compound & space group & method & calculated energy gap [eV] \\
\hline
V2Mo & I4/mmm & HSE06 & 0.0 \\
KYIn$_{2}$I$_{3}$Cl$_{3}$ & P1, #1 & r2SCANh & 3.8 \\